Simulation summary

Crystal  Space group  Case  Functional  Remark  Result
Co3NiSi4  #146  -  MACE-MPA-0 (machine-learned potential)  -  volume 10.8 Å³/atom
ordered Hf0.5Zr0.5SnO4  #82  -  revPBE  -  hole mass (harmonic mean over directions) 2.224 m_e
CaBaS2  R-3m  (11-20) surface, 4.2 Å film  HSE06@PBE  -  calculated band gap 3.62 eV
ordered W0.5Mo0.5O3  #99  Nb(W), substituted fraction x = 1/4  r²SCAN  doubtful  net spin moment of the cell 0.111 μB; largest spin moment on one atom 0.009 μB
ordered W0.5Mo0.5  #67  (0 1 0) surface, 4.4 Å thick film  r²SCAN  -  density of states within about 0.2 eV of the Fermi level 0.892 states/eV per atom
Sc5InN6  C2/m  -  r²SCAN  -  mean distance from Sc to its 6 nearest neighbours 2.261 Å
Ba2Ti2S5O  #139  -  MACE-MPA-0 (machine-learned potential)  -  energy of formation -1.89 eV/atom
Pb2Sn2SO3  -  isolated sheet  rSCAN  -  electron affinity 2.53 eV
MgCO3  Pnma  (110) surface, 4.7 Å film  revTPSS  doubtful: it includes the strain energy of another functional's geometry  surface energy 0.56 J/m2
In (indium)  #166  neutral V(In), 27-atom host supercell  GGA-PBE  -  mean outward shift of the defect site's first shell of neighbours -0.065 Å; largest shift of a host atom 0.142 Å
TaV  #65  (1 0 0) surface, 4.8 Å thick film  GGA-PBEsol  -  density of states within about 0.2 eV of the Fermi level 0.926 states/eV per atom
ordered ZnGa0.5Al1.5O4  #1  -  PBE0  -  calculated widest gap near the Fermi level 4.915 eV; calculated gap between filled and empty levels 4.915 eV
NaGa4  #139  -  GGA-PBEsol  -  density of states within about 0.4 eV of the Fermi level 0.232 states/eV per atom
Sb2Se3 (antimony selenide)  -  Ge(Sb) (6-fold site) in a sheet, 6.25% Ge doping  GGA-PBE  -  net spin moment of the cell 1 μB; largest spin moment on one atom 0.148 μB
NiAl (nickel monoaluminide)  -  (110)-cut slab, around 14 angstroms thick, outermost aluminum swapped out for magnesium  GGA-PBE  -  mean distance to the nearest neighbour 2.473 Å; height between the outermost atoms 13.13 Å; distance from a replaced site to the nearest atom of the rest of the film 2.576 Å
NbFeSb (niobium iron antimonide)  #216  neutral V(Sb), 24-site supercell, all Δμ = 0 relative to the elemental phases  GGA-PBEsol  -  defect formation energy 6.06 eV
beta-gallium oxide  -  (1 0 0) surface, 6.1 Å thick film  GGA-PBE  -  surface energy 0.43 J/m2
ordered Mg0.2Cd0.8S0.2Te0.8  #8  neutral V(Te) (site 2 of 4), 30-site supercell, all Δμ = 0 relative to the elemental phases  PET-OMat-S+D3(BJ) (machine-learned potential)  -  defect formation energy 2.56 eV
InAlGa2O6  P1  neutral In-on-Ga antisite (site 2 of 2), 30-atom cell, from the pure elements  GGA-PBEsol  doubtful: it relaxed to a cell whose proportions differ from the given one's by over 8%  defect formation energy 0.86 eV
NiAuIn2  C2/m  -  r²SCAN  -  energy of formation -0.20 eV/atom
ordered Ge1.5Si1.5N4  #5  neutral Si(i), 28-site supercell, all Δμ = 0 relative to the elemental phases  LAK  doubtful: it includes the strain energy of another functional's geometry  defect formation energy 7.46 eV
ordered CsI0.5Br0.5  #139  neutral I(Br), -0.8% biaxial (001) strain, 32-atom supercell, elemental reference states  LAK  doubtful: it includes the strain energy of another functional's geometry  defect formation energy 0.63 eV
ordered In0.5Ga0.25Al0.25N  #6  -  GGA-PBE  -  lattice constant a 5.470 Å; lattice constant b 3.350 Å; lattice constant c 5.867 Å
Li2MnCoAs2  P-4m2  (001) surface, 18.7 Å film  PW91  doubtful  work function 2.89 eV